{"compound": "orthorhombic TaW", "space_group": "Cmmm, No. 65", "system": "(010)-oriented surface, 9.3 Å thick layer", "method": "EAM (force field)", "surface energy [J/m²]": 2.26}
{"compound": "trigonal WSiC2", "space_group": "P3m1, No. 156", "system": "(11-20)-oriented surface, 4.6 Å thick layer", "method": "GGA-PBE", "remark": "doubtful: it includes the strain energy of another functional's geometry", "surface energy [J/m²]": 2.02}
{"compound": "tetragonal ZrCrRu2", "space_group": "P4/mmm, No. 123", "system": "(110)-oriented surface, 6.7 Å thick layer", "method": "GGA-PBE", "surface energy [J/m²]": 2.00}
{"compound": "zincblende zinc oxide", "system": "(110)-oriented surface, 8.0 Å thick layer", "method": "r²SCAN", "surface energy [J/m²]": 1.16}